{"formula": "SrCaGa4O8", "sg": "Imm2", "case": "neutral O vacancy (site 2 of 3), 28-atom cell, from the pure elements", "xc": "LDA", "remark": "doubtful: it includes the strain energy of another functional's geometry", "formation energy [eV]": 4.32}
{"formula": "BiTl2AsTe4", "sg": "P2/m, no. 10", "case": "neutral point defect O(i), 32-atom cell, from the pure elements", "xc": "r2SCAN", "remark": "doubtful: the cell's symmetry or starting geometry may have kept it from a lower structure", "formation energy [eV]": 0.14}
{"formula": "Zn2CrAl3O8", "sg": "R-3m", "case": "neutral Zn-on-Al antisite, 28-atom cell, from the pure elements", "xc": "SCAN+rVV10", "remark": "doubtful: it includes the strain energy of another functional's geometry", "formation energy [eV]": 5.78}
{"formula": "InZr4MgC2", "sg": "P-6m2, no. 187", "case": "neutral point defect V(In), 32-atom cell, from the pure elements", "xc": "MACE-MPA-0 (machine-learned potential)", "formation energy [eV]": 2.07}
{"formula": "GaTi2Ge3", "sg": "Amm2, no. 38", "case": "neutral point defect V(Ti) (site 1 of 2), 54-atom cell, from the pure elements", "xc": "PET-OMat-S (machine-learned potential)", "formation energy [eV]": 2.15}
{"formula": "ordered FrCl0.25Br0.75", "sg": "Pm-3m, no. 221", "case": "neutral point defect V(Br), 32-atom cell, from the pure elements", "xc": "r2SCAN+D3(BJ)-ATM", "remark": "doubtful: it includes the strain energy of another functional's geometry", "formation energy [eV]": 4.38}
{"formula": "HfZrCSb", "sg": "P63mc", "case": "neutral C interstitial, 32-atom cell, from the pure elements", "xc": "r2SCAN", "formation energy [eV]": 2.03}
{"formula": "Zn3Cd4S4Se3", "sg": "R3m, no. 160", "case": "neutral point defect V(Zn) (next to 4 S), 42-atom cell, from the pure elements", "xc": "LDA", "remark": "doubtful: it includes the strain energy of another functional's geometry", "formation energy [eV]": 3.98}
{"formula": "Sr2GeO4", "sg": "I4/mmm", "case": "neutral O vacancy (next to 2 Ge), 35-atom cell, from the pure elements", "xc": "r2SCAN+D3(BJ)-ATM", "formation energy [eV]": 5.16}
{"formula": "ordered GaTe0.375Se0.5S0.125", "sg": "Pm, no. 6", "case": "neutral point defect V(Te) (site 3 of 3), 32-atom cell, from the pure elements", "xc": "r2SCAN+D3(BJ)", "formation energy [eV]": 2.75}
{"formula": "Fe4TaHf", "sg": "F-43m, no. 216", "case": "neutral point defect Ta(Fe), 24-atom cell, from the pure elements", "xc": "HSE06", "remark": "doubtful: it includes the strain energy of another functional's geometry", "formation energy [eV]": 0.98}
{"formula": "In2Au3Sb", "sg": "C2/m, no. 12", "case": "neutral point defect V(Sb), 36-atom cell, from the pure elements", "xc": "PBEsol", "remark": "doubtful", "formation energy [eV]": 1.11}
{"formula": "InAu6Mg", "sg": "P-6m2, no. 187", "case": "neutral point defect Au(i), 24-atom cell, from the pure elements", "xc": "PBEsol", "formation energy [eV]": 2.07}
{"formula": "Sn2Cu5Sc", "sg": "P4/mmm, no. 123", "case": "neutral point defect V(Sn) (12-fold site), 32-atom cell, from the pure elements", "xc": "PBEsol", "formation energy [eV]": 2.60}
{"formula": "NbFePb2O6", "sg": "Amm2, no. 38", "case": "neutral point defect V(O) (next to 2 Fe), 30-atom cell, from the pure elements", "xc": "HSE06", "remark": "not the ground state; doubtful: it includes the strain energy of another functional's geometry", "formation energy [eV]": 3.60}
{"formula": "AlIn5", "sg": "Cmmm, no. 65", "case": "neutral point defect H(i), 36-atom cell, In-rich", "xc": "HSE06", "remark": "doubtful: it includes the strain energy of another functional's geometry", "formation energy [eV]": 0.66}
{"formula": "K4H3Cl", "sg": "Cmmm", "case": "neutral H vacancy (site 1 of 2), 48-atom cell, from the pure elements", "xc": "r2SCAN+rVV10", "formation energy [eV]": 1.16}
{"formula": "Pb3Ca", "sg": "Pm-3m, no. 221", "case": "neutral point defect V(Ca), 32-atom cell, Ca-rich", "xc": "LAK", "formation energy [eV]": 1.35}
{"formula": "ordered InTe0.375Se0.25S0.375", "sg": "Cm, no. 8", "case": "neutral point defect V(Te) (site 1 of 3), 48-atom cell, from the pure elements", "xc": "optB88-vdW", "remark": "doubtful: it includes the strain energy of another functional's geometry", "formation energy [eV]": 0.60}
{"formula": "Zn2Au2MgBa", "sg": "C2/m, no. 12", "case": "neutral point defect O(i), 24-atom cell, from the pure elements", "xc": "HSE06", "remark": "doubtful: it includes the strain energy of another functional's geometry", "formation energy [eV]": -3.07}
{"formula": "Al2GaY8", "sg": "P-1, no. 2", "case": "neutral point defect Y(i), 33-atom cell, from the pure elements", "xc": "HSE06", "remark": "doubtful: it includes the strain energy of another functional's geometry", "formation energy [eV]": 1.72}
{"formula": "ordered ScP0.5As0.5", "sg": "R-3m, no. 166", "case": "neutral point defect Li(i), 28-atom cell, from the pure elements", "xc": "r2SCAN+D3(BJ)", "formation energy [eV]": 0.54}
{"formula": "W5V8", "sg": "R-3m, no. 166", "case": "neutral point defect v(W) (15-fold site), 52-atom cell, V-rich", "xc": "HSE06", "remark": "doubtful: it includes the strain energy of another functional's geometry", "formation energy [eV]": 5.75}
{"formula": "La2Ni3ZnSi4", "sg": "P-4m2", "case": "neutral Si-on-Ni antisite (4-fold site), 30-atom cell, from the pure elements", "xc": "PBEsol", "formation energy [eV]": 0.24}
{"formula": "Zn5MgS5Se", "sg": "Cm, no. 8", "case": "neutral point defect V(Zn) (site 1 of 5), 36-atom cell, from the pure elements", "xc": "PET-OMat-S (machine-learned potential)", "formation energy [eV]": 3.61}
{"formula": "Ba6PN2", "sg": "P-1, no. 2", "case": "neutral point defect V(Ba) (next to 2 N and 1 P), 36-atom cell, from the pure elements", "xc": "r2SCAN", "formation energy [eV]": 1.18}
{"formula": "Cd3Hg2Zn3S8", "sg": "P3m1", "case": "neutral Cd-on-Zn antisite (site 3 of 3), 48-atom cell, from the pure elements", "xc": "r2SCAN", "formation energy [eV]": 0.13}
{"formula": "ordered Mg0.25Zn0.75Se0.25Te0.75", "sg": "R3m, no. 160", "case": "neutral point defect Zn(Te) (site 3 of 3), 32-atom cell, from the pure elements", "xc": "MACE-MPA-0 (machine-learned potential)", "formation energy [eV]": 2.88}
{"formula": "Y3PdAuAgIn3", "sg": "P3", "case": "neutral In-on-Y antisite, 27-atom cell, from the pure elements", "xc": "GAM", "remark": "doubtful: it includes the strain energy of another functional's geometry", "formation energy [eV]": 1.12}
{"formula": "NbW2TiSe8", "sg": "P-6m2, no. 187", "case": "neutral point defect Ti(W), 36-atom cell, from the pure elements", "xc": "rVV10", "formation energy [eV]": -1.03}
{"formula": "ordered Mg0.5Zn0.5Ga2O4", "sg": "R3m, no. 160", "case": "neutral point defect O(i), 28-atom cell, from the pure elements", "xc": "MACE-MPA-0 (machine-learned potential)", "formation energy [eV]": 2.17}
{"formula": "Al3NiSr3Ge2", "sg": "P31m, no. 157", "case": "neutral point defect V(Al), 27-atom cell, from the pure elements", "xc": "mBEEF", "remark": "doubtful: it includes the strain energy of another functional's geometry", "formation energy [eV]": 0.97}